First-principles data

Compound, Symmetry, Case, Functional, Result, experiment
LiCuInAlTeS3, P1, -, vdW-DF2, volume 25 Å³ per atom, -
CaScNi2Al4, Amm2, -, DFT (PBEsol), density of states within about 0.2 eV of the Fermi level 0.527 states/eV per atom; shear modulus (Hill average) 54.60 GPa; Young's modulus (Hill average) 136.1 GPa; Poisson's ratio (Hill average) 0.246; longitudinal speed of sound in a polycrystal 6.472 km/s; transverse speed of sound in a polycrystal 3.754 km/s, -
lithium hexafluorogermanate, P-31m, -, HSE06 hybrid DFT, calculated smallest direct gap 8.946 eV, -
HfO2, P42/nmc, -, DFT (PBEsol), long-wavelength refractive index (mean over directions) 2.276; birefringence (extraordinary less ordinary index) -0.112, HfO2 (phase not stated): refractive index 2.08 (at 480 nm)
ScRhGe, P-62m, constrained to the ScCuGe lattice, WC, density of states within about 0.2 eV of the Fermi level 0.413 states/eV per atom, -
Sc4B2SbTe, P-6m2, -, DFT (PBEsol), density 4.944 g/cm³; mean distance to the nearest neighbour 2.570 Å; lattice constant a 3.520 Å; lattice constant c 14.11 Å; mean distance from the B site to its 6 nearest neighbours 2.429 Å, -
Rb3KBr4F4, Amm2, -, r2SCAN meta-GGA, static dielectric constant 8, -
InGaS2Se, Cmc2_1, uniaxial [010] strain of -0.75%, r2SCAN+D3(BJ), "energy relative to the unstrained cell 0.145 meV/atom; uniaxial stress, positive in tension -0.264 GPa", -
calcium indium oxide, Fd-3m, -1.2% equibiaxial strain in (001), DFT (PBEsol), "energy relative to the unstrained cell 1.416 meV/atom; mean in-plane stress, positive in tension -1.352 GPa", -
AuAsO2, P2_1/m, +0.8% equibiaxial strain in (001), DFT (PBEsol), volume 15 Å³ per atom, -
Ag2Ga2S3Te, C2, "+3% biaxial strain in the (001) plane, other dimensions held", DD-RSH-CAM, calculated band gap 2.1 eV, -
anatase-type TaNO, -, "(001) in-plane biaxial strain of +1.5%, no out-of-plane cell relaxation", DFT (PBEsol), lowest optical phonon at the zone centre (negative if imaginary) 78.48 cm⁻¹; mean electronic relative permittivity 7.515; long-wavelength refractive index (mean over directions) 2.741, -